{"formula": "ordered Ga0.5Al0.5N", "sg": "#156", "case": "ordered P3m1 structure with 33% unlike-atom pairs", "xc": "PBEsol", "length of lattice vector a [Å]": 3.147, "cell parameter along the c axis [Å]": 15.28, "volumetric mass density [g/cm³]": 4.740, "⟨dNN⟩ [Å]": 1.911}
{"formula": "ReVHf", "sg": "#74", "case": "under uniaxial strain of +1% in the [100] direction", "xc": "PBEsol", "length of lattice vector a [Å]": 5.211, "unit-cell parameter b [Å]": 5.178, "cell parameter along the c axis [Å]": 7.266, "volumetric mass density [g/cm³]": 14.08, "⟨dNN⟩ [Å]": 2.726, "shortest bond length from V to its first coordination sphere [Å]": 2.583}
{"formula": "BiSr2AsO6", "sg": "#87", "case": "biaxially strained by -4.5% in the (001) plane", "xc": "PBE", "length of lattice vector a [Å]": 5.532, "cell parameter along the c axis [Å]": 8.700, "volumetric mass density [g/cm³]": 6.924, "⟨dNN⟩ [Å]": 2.048, "shortest bond length from O to its first coordination sphere [Å]": 1.824, "longest center-to-vertex distance in the O coordination polyhedron [Å]": 1.968}
{"formula": "TaZrSi2", "sg": "#47", "case": "P = 16 GPa", "xc": "PBE", "length of lattice vector a [Å]": 3.662, "unit-cell parameter b [Å]": 3.734, "cell parameter along the c axis [Å]": 4.505, "volumetric mass density [g/cm³]": 8.850, "⟨dNN⟩ [Å]": 2.615, "shortest bond length from Ta to its first coordination sphere [Å]": 2.615}
{"formula": "AlCoNa2O4", "sg": "#12", "case": "under uniaxial strain of -1.6% in the [001] direction", "xc": "PBEsol", "length of lattice vector a [Å]": 10.64, "unit-cell parameter b [Å]": 2.889, "cell parameter along the c axis [Å]": 4.884, "volumetric mass density [g/cm³]": 4.380, "⟨dNN⟩ [Å]": 2.012, "shortest bond length from Co to its first coordination sphere [Å]": 1.931}
{"formula": "CuPt", "sg": "#221", "case": "P = 12 GPa", "xc": "r2SCAN", "length of lattice vector a [Å]": 2.946, "volumetric mass density [g/cm³]": 16.80, "⟨dNN⟩ [Å]": 2.551, "smallest separation between any platinum atom and another atom [Å]": 2.551, "experiment": "CuPt (hongshiite, R-3m) at ambient pressure: density 15.63 g/cm³"}
{"formula": "Sn4GeS5Se5", "sg": "P3m1", "case": "-2% uniaxial strain along [11-20]", "xc": "PBE+D3(BJ)", "length of lattice vector a [Å]": 3.704, "cell parameter along the c axis [Å]": 29.61, "volumetric mass density [g/cm³]": 5.269, "⟨dNN⟩ [Å]": 2.603, "shortest bond length from Ge to its first coordination sphere [Å]": 2.485, "longest center-to-vertex distance in the Ge coordination polyhedron [Å]": 2.540}
{"formula": "MgCdZn2O4", "sg": "P4mm", "xc": "LDA", "length of lattice vector a [Å]": 3.090, "cell parameter along the c axis [Å]": 8.665, "volumetric mass density [g/cm³]": 6.652, "⟨dNN⟩ [Å]": 2.064}
{"formula": "ordered Mg0.25Zn0.75O", "sg": "#8", "case": "biaxially strained by -3% in the (100) plane", "xc": "PBE", "length of lattice vector a [Å]": 22.30, "unit-cell parameter b [Å]": 3.193, "cell parameter along the c axis [Å]": 5.506, "volumetric mass density [g/cm³]": 4.971, "⟨dNN⟩ [Å]": 1.970, "shortest bond length from O to its first coordination sphere [Å]": 1.953}
{"formula": "Mg3Cd2ZnSe6", "sg": "P1", "case": "Cm order with 40% unlike pairs", "xc": "PBEsol", "length of lattice vector a [Å]": 4.199, "unit-cell parameter b [Å]": 8.041, "cell parameter along the c axis [Å]": 9.990, "volumetric mass density [g/cm³]": 4.424, "⟨dNN⟩ [Å]": 2.537}
{"formula": "ordered In0.5Ga0.375Al0.125N", "sg": "#6", "case": "biaxially strained by +2% in the (001) plane", "xc": "PBE", "length of lattice vector a [Å]": 8.167, "unit-cell parameter b [Å]": 3.437, "cell parameter along the c axis [Å]": 7.971, "volumetric mass density [g/cm³]": 6.005, "⟨dNN⟩ [Å]": 2.032, "shortest bond length from Al to its first coordination sphere [Å]": 1.895}
{"formula": "HfZrSe4", "case": "sheet, +1% uniaxial strain along a shortest lattice vector", "xc": "LDA", "length of lattice vector a [Å]": 3.732, "unit-cell parameter b [Å]": 6.370, "⟨dNN⟩ [Å]": 2.637, "thickness between the outermost atoms [Å]": 3.118, "shortest bond length from Se to its first coordination sphere [Å]": 2.629, "longest center-to-vertex distance in the Se coordination polyhedron [Å]": 2.656}
{"formula": "Co9Zr2Y", "sg": "#160", "xc": "PBE", "length of lattice vector a [Å]": 4.847, "cell parameter along the c axis [Å]": 24.20}
{"formula": "WHfO4", "sg": "#4", "xc": "PBEsol", "length of lattice vector a [Å]": 5.028, "unit-cell parameter b [Å]": 4.997, "cell parameter along the c axis [Å]": 5.260, "volumetric mass density [g/cm³]": 10.97, "⟨dNN⟩ [Å]": 2.047, "conventional unit cell angle β [degrees]": 102.4}
{"formula": "Ag3Cu3Sn2", "sg": "Pm", "xc": "r2SCAN", "length of lattice vector a [Å]": 4.860, "unit-cell parameter b [Å]": 4.438, "cell parameter along the c axis [Å]": 6.168, "volumetric mass density [g/cm³]": 9.384, "⟨dNN⟩ [Å]": 2.698, "conventional unit cell angle β [degrees]": 91.10}
{"formula": "K3BiNb2O9", "sg": "P4mm", "case": "+3.6% biaxial strain in the (001) plane", "xc": "PBE", "length of lattice vector a [Å]": 4.249, "cell parameter along the c axis [Å]": 12.25, "volumetric mass density [g/cm³]": 4.927, "⟨dNN⟩ [Å]": 2.220, "shortest bond length from Nb to its first coordination sphere [Å]": 1.915, "longest center-to-vertex distance in the Nb coordination polyhedron [Å]": 2.125}
{"formula": "Ni2Mo2W", "sg": "#12", "case": "under uniaxial strain of -1% in the [100] direction", "xc": "PBE", "length of lattice vector a [Å]": 8.717, "unit-cell parameter b [Å]": 2.638, "cell parameter along the c axis [Å]": 6.688, "volumetric mass density [g/cm³]": 11.79, "⟨dNN⟩ [Å]": 2.588, "shortest bond length from Mo to its first coordination sphere [Å]": 2.575}
{"formula": "GeSi2O6", "sg": "#5", "case": "biaxially strained by +3.6% in the (010) plane", "xc": "PBE", "length of lattice vector a [Å]": 9.119, "unit-cell parameter b [Å]": 4.954, "cell parameter along the c axis [Å]": 5.787, "volumetric mass density [g/cm³]": 2.856, "⟨dNN⟩ [Å]": 1.658, "shortest bond length from Si to its first coordination sphere [Å]": 1.639}
{"formula": "Sr2OCl2", "sg": "Cmmm", "case": "at 6 GPa", "xc": "r2SCAN", "length of lattice vector a [Å]": 4.882, "unit-cell parameter b [Å]": 13.04, "cell parameter along the c axis [Å]": 3.383, "volumetric mass density [g/cm³]": 4.041, "⟨dNN⟩ [Å]": 2.624, "shortest bond length from O to its first coordination sphere [Å]": 2.358}
{"formula": "PtNF", "sg": "#156", "case": "P = 2 GPa", "xc": "rev-vdW-DF2", "length of lattice vector a [Å]": 3.062, "cell parameter along the c axis [Å]": 4.496, "volumetric mass density [g/cm³]": 10.37, "⟨dNN⟩ [Å]": 2.090, "average of the 3 shortest interatomic distances from the N site [Å]": 2.027}
{"formula": "8H-SiC", "case": "under uniaxial strain of +0.75% in the [11-20] direction", "xc": "PBE", "length of lattice vector a [Å]": 3.098, "cell parameter along the c axis [Å]": 20.23, "volumetric mass density [g/cm³]": 3.154, "⟨dNN⟩ [Å]": 1.896, "shortest bond length from Si to its first coordination sphere [Å]": 1.895, "longest center-to-vertex distance in the Si coordination polyhedron [Å]": 1.904, "experiment": "unstrained SiC (8H, P63mc): a = 3.078, c = 20.108 Å; unstrained SiC (moissanite (hexagonal), P63mc): density 3.2 g/cm³"}
{"formula": "Al2BiLaO6", "sg": "#155", "case": "biaxially strained by +1% in the (0001) plane", "xc": "r2SCAN", "length of lattice vector a [Å]": 5.419, "cell parameter along the c axis [Å]": 12.98, "volumetric mass density [g/cm³]": 7.510, "⟨dNN⟩ [Å]": 2.024, "shortest bond length from Bi to its first coordination sphere [Å]": 2.415, "longest center-to-vertex distance in the Bi coordination polyhedron [Å]": 2.415}
{"formula": "Ag4NaSb2", "sg": "#166", "xc": "PBEsol", "length of lattice vector a [Å]": 4.637, "cell parameter along the c axis [Å]": 24.68, "volumetric mass density [g/cm³]": 7.566, "⟨dNN⟩ [Å]": 2.856}
{"formula": "VInP2Cl2", "sg": "#6", "case": "biaxially strained by +1% in the (100) plane", "xc": "rev-vdW-DF2", "length of lattice vector a [Å]": 4.439, "unit-cell parameter b [Å]": 3.440, "cell parameter along the c axis [Å]": 8.299, "volumetric mass density [g/cm³]": 3.915, "⟨dNN⟩ [Å]": 2.448, "shortest bond length from Cl to its first coordination sphere [Å]": 2.347}